We ran r2SCAN+rVV10 on the reaction O-H* + SiCl4 + MeNH2 → O-SiCl3* + MeNH2·HCl (first ligand exchange) on α-cristobalite SiO2(101) with 4.9 single silanols per nm² (1.63 nm² cell) (remark: not checked against measurements) and found that its ΔE$_{coads}$, both molecules before reaction, negative if bound is -1.37 eV, its ΔE from infinitely separated reactants to infinitely separated products is -0.93 eV, its reaction energy at the best site found, after byproduct desorption and relative to the separated reactants is -1.14 eV, its energy of the adsorbed products relative to the separated reactants, prior to desorption is -2.52 eV and its energy cost of releasing the product molecule from the surface into the gas phase is 1.58 eV.

We ran r2SCAN on a Si vacancy near the interface of SiO2 on the polar faces of 4H-SiC (model 3) (3.2 Å into the 4H-SiC from interface 1, the Si face, (0001), of 4H-SiC against SiO2, at a site bonded to 4 C) (remark: one site in one model; the defect moves or rebonds away from this site; a broken-symmetry spin state; the same calculation in HSE06 missed its lab check) and found that its effective electron correlation energy, U_eff, of the defect in charge state +1 is 0.66 eV, its effective electron correlation energy, U_eff, of the defect in charge state 0 is -0.50 eV and its effective electron correlation energy, U_eff, of the defect in charge state -1 is 0.66 eV.

When Be on Ga's site next to Te on As's site in zinc-blende GaAs (F-43m) (charge 0) is calculated with r2SCAN (remark: such values missed their lab check; one k-point can split like atoms by about 0.3 eV), the initial-state As 3d BE shift vs. the perfect crystal (avg. of 3 atoms, 2.9 Å from defect center) is -0.26 eV and the initial-state As 3d BE shift vs. the perfect crystal (avg. of 2 atoms, 5.2 Å from defect center) is 0.10 eV.

We ran HSE06 ΔSCF on r2SCAN+rVV10 geometries on a C atom (bonded to 3 H and Al; one of 2 alike) of intact adsorbed AlMe2Cl on bare Ge(100), with buckled dimers (p(2×2)) (coverage 0.78 per nm²) (remark: its lab check passed, but had no case like this; at best metastable, as a reacted form is lower) and found that its C 1s binding energy (referenced to the vacuum level of the adsorbate-free surface, calibrated to one measured line) is 288.05 eV.

We ran HSE06 on r2SCAN geometries on CdS:Cl (wurtzite, P6₃mc) with Cl replacing 2.78% of the S atoms (5.5×10²⁰ cm⁻³) (ordered neutral dopants, r2SCAN+rVV10 lattice parameters of the pristine host, spin-orbit coupling neglected) (remark: this method missed its lab check) and found that its calculated electron-induced band gap change in the pristine host (jellium model, equal carrier density) is -0.070 eV, its optical bandgap increase of the undoped host with as many excess electrons in a homogeneous neutralizing background is 1.053 eV, its conductivity effective mass of the undoped host with an equal electron concentration in jellium is 0.354 m0 and its bare free-carrier plasmon energy of the impurity-free host with the same number of added electrons in jellium is 1.47 eV.

When hafnium mononitride (Fm-3m) (pure shear stress on the (110) plane in the [1-10] direction) is calculated with r2SCAN, the volume strain ε$_V$ under 1.4% applied shear strain is 0.0 %, the volume strain ε$_V$ under 3.5% applied shear strain is 0.2 % and the volume strain ε$_V$ under 7% applied shear strain is 0.8 %.

We ran PBEsol on r2SCAN geometries on one impact of a neutral 25 eV Ar atom on silicon (111) terminated atop every surface silicon atom by hydrogen, with 5.2 hydrogen per nm² exchanged for bromine (vertical incidence, aimed 0.1 Å from the highest Si, line passing 0.11 Å from an H at z = +1.5 Å and 0.10 Å from an Si at z = 0 (z up from the top), slab 0 K, at the projectile's peak force) (remark: not checked against measurements; one trajectory, not a mean) and found that its E$_{pot}$ − E$_{pot}$(slab at rest, projectile at ∞) is 6.88 eV.

We ran HISS on tungsten on the gallium site with added hydrogen near the interface of a-HfO$_2$ on a-InGaZnO$_4$ (6.1 Å into the a-InGaZnO$_4$ from interface 1) (remark: one site in one model; one charge is only metastable; the glass itself may hold the carrier; includes a wider rearrangement of the stack; an unsure charge correction; not checked against measurements) and found that its trap energy E$_T$ − E$_V$ for the +4/+3 transition, with respect to the a-InGaZnO$_4$ valence band is 3.76 eV, its trap energy E$_T$ − E$_V$ for the +4/+2 transition, with respect to the a-InGaZnO$_4$ valence band is 3.99 eV and its trap energy E$_T$ − E$_V$ for the +3/+2 transition, with respect to the a-InGaZnO$_4$ valence band is 4.21 eV.

We ran r2SCAN on HSE06 geometries on a Rh substitutional on Ga (RhGa) in IGZO (P2/m) (Ga and Zn ordered in rows, charge -1, spin 1/2, about Cs symmetry, nucleus: O with 2 Zn at 1.92 Å, 1 Ga at 1.96 Å and 1 Rh at 2.25 Å, 2.25 Å from the atom with the most spin) and found that its ¹⁷O nuclear quadrupole coupling e²Qq/h is -0.75 MHz and its local spin population from Voronoi analysis is 0.099 electrons.

When the gas-phase dissociative electron attachment e⁻ + SbMe2(NEtMe) → SbMe(NEtMe) + CH3⁻ is calculated with CCSD(T)//ωB97X-D3(BJ) (remark: not checked against measurements), the thermochemical reaction threshold ΔE(0 K) is 2.39 eV.

We ran optB88-vdW on rev-vdW-DF2 geometries on an ordered monolayer of the phosphonic acid C6H7O3P (R-PO(OH)2 → RPO3H* + H*, R = phenyl, H* on a surface anion) on bare wurtzite ZnO(10-10) (2.98 molecules per nm², 1 per cell) (remark: this kind of calculation missed its lab check; such changes were mostly too negative) and found that its vacuum level shift ΔE$_{vac}$ on coating, excluding band bending is -0.72 eV.

We ran DD-r2SCAN on a Zn vacancy (VZn) in zinc-blende ZnSe (F-43m) (spin magnetic moments of 1 and 0 μB in charge states +1 and 0, respectively) (remark: the same atoms are lower as another defect; such values missed their lab check) and found that its vertical emission energy for radiative electron capture at charge state +1 is 2.22 eV and its vertical photoionisation energy for hole release from charge state +1 is 0.59 eV.

When an O atom (bonded to 1 In and 3 Zn; 2.98 Å from the defect) at an O vacancy holding one H (charge +1; as H on metal; the missing O was bonded to 2 In and 2 Zn; nearest metals Zn at 1.9 Å, In at 2.2 Å, In at 2.4 Å, Zn at 2.7 Å and Zn at 3.6 Å) in amorphous indium-zinc oxide (1:5 In:Zn) is calculated with LAK on r2SCAN geometries (remark: such values missed their lab check; a learned potential made the glass), the ¹⁷O QCC (C_Q) is 2.02 MHz.

We ran optB86b-vdW on r2SCAN geometries on a Bi substitutional on Zr (BiZr) in zirconium monocarbide (Fm-3m) (element-rich limits at μ$_i$ = μ$_i$(pure element) or where a vacancy formation energy reaches zero, other compounds neglected) (remark: not checked against measurements) and found that its defect formation energy of dissolved Bi, Zr-rich chemical potentials, bulk Bi reference is 6.92 eV and its defect formation energy of dissolved Bi, C-rich chemical potentials, bulk Bi reference is 5.73 eV.

We ran r2SCAN on a knocked-on arsenic atom in ordered In$_{0.5}$Ga$_{0.5}$As (CuAu-ordered zinc blende structure, bonded to 2 Ga and 2 In, 144-atom cell at 0 K, kicked along [1 -0.15 -0.7], 42° from pointing at a bonded neighbour, on a line that passes 1.1 Å from the As atom 4.2 Å ahead, one trajectory after a recoil of 15.7 eV) (remark: not checked against measurements) and found that its total formation energy of the relaxed residual defects is 5.70 eV.

When a substrate-free HfO$_2$ film with a thickness of 3 cation layers, cut parallel to the (111) plane of the polar Pca21 crystal (polar c axis, 4 O replaced with F (2 F per O) on each face of a 45 Å² surface cell) is calculated with one-shot HSE06 on r2SCAN+rVV10 orbitals and geometries (remark: not checked against measurements; it may have no barrier to the lower form; only metastable), the IE shift vs. bare film (from bulk E$_v$, avg. of both faces) is 2.27 eV.